r²SCAN gives an O atom (neighbours Ga at 1.85 Å (which has 4 O), Ga at 1.95 Å (5 O), In at 2.10 Å (5 O); 2.66 Å from the defect) at an O vacancy (charge 0; the missing O was bonded to 3 In and 1 Ga; nearest metals Ga at 1.6 Å, In at 1.8 Å, In at 2.6 Å, In at 2.7 Å and Ga at 3.2 Å) in amorphous multicomponent oxide with In, Ga and Zn cations in a mole ratio of 1:4:1 (remark: not checked against measurements; a learned potential made the glass; with the core hole its sign may differ) an initial-state O 1s binding energy relative to the average for oxygen in the defect-free film of 0.27 eV and an O 1s binding energy shift in the initial-state approximation, relative to the same atom without the defect of 0.55 eV.
r²SCAN gives an O atom (bonded to 3 In and 1 Ga; 3.54 Å from the defect) at an O vacancy (charge +2; the missing O was bonded to 1 In and 2 Ga; nearest metals Ga at 1.8 Å, Ga at 2.3 Å, In at 2.5 Å, In at 3.1 Å and In at 3.4 Å) in amorphous indium-gallium oxide (1:1 In:Ga) (remark: not checked against measurements; a learned potential made the glass; without the cell's charged background, about 0.2 eV higher per unit of positive charge; with the core hole its sign may differ) an initial-state O 1s binding energy relative to the average for oxygen in the defect-free film of -0.23 eV and an O 1s binding energy shift in the initial-state approximation, relative to the same atom without the defect of -0.06 eV.
r²SCAN predicts that an O atom (bonded to 1 Ga and 2 Zn; 2.82 Å from the defect) at interstitial H (charge +1; as a hydroxyl; nearest metals Zn at 2.4 Å, Zn at 2.4 Å, Zn at 2.4 Å, Zn at 2.6 Å and In at 2.7 Å) in amorphous multicomponent oxide with In, Ga and Zn cations in a mole ratio of 1:1:4 (remark: not checked against measurements; a learned potential made the glass; includes a lasting rearrangement of the glass; without the cell's charged background, about 0.2 eV higher per unit of positive charge; with the core hole its sign may differ) has an initial-state O 1s binding energy relative to the average for oxygen in the defect-free film of 0.06 eV and an O 1s binding energy shift in the initial-state approximation, relative to the same atom without the defect of -0.06 eV.
r²SCAN gives an O atom (bonded to 2 Ga and 1 Zn; 3.99 Å from the defect) at interstitial H (charge -1; as a hydroxyl; nearest metals Ga at 2.4 Å, Zn at 2.6 Å, Zn at 2.7 Å, Zn at 3.1 Å and Ga at 3.2 Å) in amorphous gallium-zinc oxide (2:1 Ga:Zn) (remark: not checked against measurements; a learned potential made the glass; metals trap two of the electrons; without the cell's charged background, about 0.2 eV higher per unit of positive charge; with the core hole its sign may differ) an initial-state O 1s binding energy relative to the average for oxygen in the defect-free film of -0.23 eV and an O 1s binding energy shift in the initial-state approximation, relative to the same atom without the defect of 0.01 eV.
r²SCAN predicts that an O atom (bonded to 3 Ga; 1.57 Å from the defect) at interstitial H (charge +1; as a hydroxyl; nearest metals Ga at 2.4 Å, Ga at 2.5 Å, Ga at 2.6 Å, In at 2.8 Å and Ga at 2.8 Å) in amorphous indium-gallium oxide (1:5 In:Ga) (remark: not checked against measurements; a learned potential made the glass; without the cell's charged background, about 0.2 eV higher per unit of positive charge; with the core hole its sign may differ) has an initial-state O 1s binding energy relative to the average for oxygen in the defect-free film of 0.91 eV and an O 1s binding energy shift in the initial-state approximation, relative to the same atom without the defect of 0.63 eV.
r²SCAN gives an O atom (bonded to 3 In and 1 Ga; to 3 In without the defect; 3.35 Å from the defect) at interstitial H (charge -1; as a hydroxyl; nearest metals In at 2.6 Å, In at 2.6 Å, In at 2.9 Å, In at 3.2 Å and In at 3.5 Å) in amorphous indium-gallium oxide (3:1 In:Ga) (remark: not checked against measurements; a learned potential made the glass; metals trap two of the electrons, and in HSE06 such forms are almost never as stable as charge +1; without the cell's charged background, about 0.2 eV higher per unit of positive charge; with the core hole its sign may differ) an initial-state O 1s binding energy relative to the average for oxygen in the defect-free film of 0.42 eV and an O 1s binding energy shift in the initial-state approximation, relative to the same atom without the defect of 0.30 eV.
r²SCAN predicts that an O atom (neighbours Ga at 1.92 Å (which has 4 O), Ga at 1.97 Å (5 O), Ga at 1.98 Å (4 O), In at 2.43 Å (6 O)) in amorphous multicomponent oxide with In, Ga and Zn cations in a mole ratio of 2:3:1 (melt-quench model no. 6, without defects) (remark: not checked against measurements; a learned potential made the glass) has an initial-state O 1s binding energy relative to the average for oxygen in the defect-free film of 0.55 eV.
r²SCAN predicts that an O atom (bonded to 3 Ga; 2.81 Å from the defect) at an O vacancy (charge 0; the missing O was bonded to 2 Ga and 1 Zn; nearest metals Ga at 1.7 Å, Zn at 1.9 Å, Ga at 2.9 Å, Ga at 3.0 Å and Ga at 3.6 Å) in amorphous Ga-Zn oxide (Ga:Zn = 1:1) (remark: not checked against measurements; a learned potential made the glass; includes a lasting rearrangement of the glass; with the core hole its sign may differ) has an initial-state O 1s binding energy relative to the average for oxygen in the defect-free film of 0.21 eV and an O 1s binding energy shift in the initial-state approximation, relative to the same atom without the defect of -0.14 eV.
r²SCAN gives an O atom (bonded to 2 In and 2 Ga; to 2 In and 1 Ga without the defect; 2.93 Å from the defect) at an O vacancy with one H 2.6 Å away (charge -1; as H on metal; the missing O was bonded to 1 In, 1 Ga and 1 Zn; the metals nearest to the vacant site are In at 1.5 Å, Ga at 1.6 Å, Ga at 2.6 Å, Ga at 3.5 Å and Ga at 3.6 Å) in InGaZnO4 in the amorphous state (remark: not checked against measurements; a learned potential made the glass; the structure isn't a minimum in HSE06; metals trap two of the electrons, and in HSE06 such forms are almost never as stable as charge +1; without the cell's charged background, about 0.2 eV higher per unit of positive charge; with the core hole its sign may differ) an initial-state O 1s binding energy relative to the average for oxygen in the defect-free film of -0.62 eV and an O 1s binding energy shift in the initial-state approximation, relative to the same atom without the defect of 0.03 eV.
r²SCAN gives an O atom (bonded to 1 In and 2 Ga; 3.25 Å from the defect) at an O vacancy holding one H (charge +1; as H on metal; the missing O was bonded to 3 In and 1 Ga; nearest metals Ga at 1.9 Å, In at 2.1 Å, In at 2.3 Å, In at 2.7 Å and In at 3.6 Å) in amorphous indium-gallium oxide (1:2 In:Ga) (remark: not checked against measurements; a learned potential made the glass; without the cell's charged background, about 0.2 eV higher per unit of positive charge; with the core hole its sign may differ) an initial-state O 1s binding energy relative to the average for oxygen in the defect-free film of -0.07 eV and an O 1s binding energy shift in the initial-state approximation, relative to the same atom without the defect of 0.10 eV.
r²SCAN gives an O atom (bonded to 3 In and 1 Ga; 3.09 Å from the defect) at an O vacancy (charge 0; the missing O was bonded to 4 In; nearest metals In at 1.6 Å, In at 2.2 Å, In at 2.2 Å, In at 2.6 Å and In at 3.6 Å) in amorphous indium-gallium oxide (2:1 In:Ga) (remark: not checked against measurements; a learned potential made the glass; with the core hole its sign may differ) an initial-state O 1s binding energy relative to the average for oxygen in the defect-free film of 0.02 eV and an O 1s binding energy shift in the initial-state approximation, relative to the same atom without the defect of 0.05 eV.
r²SCAN gives an O atom (bonded to 2 In and 2 Zn; 3.16 Å from the defect) at an O vacancy holding one H (charge +1; as H on metal; the missing O was bonded to 3 In and 1 Zn; nearest metals In at 2.0 Å, Zn at 2.3 Å, In at 2.4 Å, In at 2.5 Å and Zn at 2.8 Å) in amorphous In-Ga-Zn oxide (In:Ga:Zn = 2:1:3) (remark: not checked against measurements; a learned potential made the glass; without the cell's charged background, about 0.2 eV higher per unit of positive charge; with the core hole its sign may differ) an initial-state O 1s binding energy relative to the average for oxygen in the defect-free film of 0.24 eV and an O 1s binding energy shift in the initial-state approximation, relative to the same atom without the defect of -0.05 eV.
r²SCAN predicts that an O atom (bonded to 4 Zn; 3.85 Å from the defect) at interstitial H (charge +1; as a hydroxyl; nearest metals Zn at 2.3 Å, Ga at 2.5 Å, Ga at 2.6 Å, Zn at 2.7 Å and Ga at 3.1 Å) in amorphous multicomponent oxide with In, Ga and Zn cations in a mole ratio of 1:3:6 (remark: not checked against measurements; a learned potential made the glass; without the cell's charged background, about 0.2 eV higher per unit of positive charge; with the core hole its sign may differ) has an initial-state O 1s binding energy relative to the average for oxygen in the defect-free film of 0.10 eV and an O 1s binding energy shift in the initial-state approximation, relative to the same atom without the defect of 0.19 eV.
r²SCAN predicts that an O atom (bonded to 3 In and 1 Zn; 3.40 Å from the defect) at an O vacancy (charge +2; the missing O was bonded to 2 In and 1 Ga; nearest metals Ga at 2.1 Å, In at 2.2 Å, In at 2.3 Å, In at 3.2 Å and Zn at 3.3 Å) in amorphous multicomponent oxide with In, Ga and Zn cations in a mole ratio of 3:1:1 (remark: not checked against measurements; a learned potential made the glass; includes a lasting rearrangement of the glass; without the cell's charged background, about 0.2 eV higher per unit of positive charge; with the core hole its sign may differ) has an initial-state O 1s binding energy relative to the average for oxygen in the defect-free film of 0.16 eV and an O 1s binding energy shift in the initial-state approximation, relative to the same atom without the defect of 0.21 eV.
r²SCAN gives an O atom (bonded to 3 Ga and 1 Zn; 3.25 Å from the defect) at an O vacancy holding two H (charge +2; as one H on metal and a hydroxyl; the missing O was bonded to 3 Ga; nearest metals Ga at 1.9 Å, Ga at 2.0 Å, Ga at 2.1 Å, Zn at 3.0 Å and Ga at 3.1 Å) in amorphous Ga-Zn oxide (Ga:Zn = 5:1) (remark: not checked against measurements; a learned potential made the glass; without the cell's charged background, about 0.2 eV higher per unit of positive charge; with the core hole its sign may differ) an initial-state O 1s binding energy relative to the average for oxygen in the defect-free film of -0.06 eV and an O 1s binding energy shift in the initial-state approximation, relative to the same atom without the defect of 0.10 eV.
r²SCAN predicts that an O atom (bonded to 2 In and 2 Zn; 3.63 Å from the defect) at two interstitial H from a split H2 (charge 0; as one H on metal and a hydroxyl; the metals nearest to either H are Zn at 1.6 Å, Zn at 2.5 Å, In at 2.6 Å, In at 2.6 Å and In at 2.8 Å) in amorphous multicomponent oxide with In, Ga and Zn cations in a mole ratio of 1:1:2 (remark: not checked against measurements; a learned potential made the glass; with the core hole its sign may differ) has an initial-state O 1s binding energy relative to the average for oxygen in the defect-free film of -0.24 eV and an O 1s binding energy shift in the initial-state approximation, relative to the same atom without the defect of 0.12 eV.